Computed values

Compound, Symmetry, Theory, Largest atomic moment [μB], Lead of parallel spins over the best other order [meV per magnetic atom]
Ir16Sr7LiO48, "Cm, No. 8", r²SCAN, 0.69, -4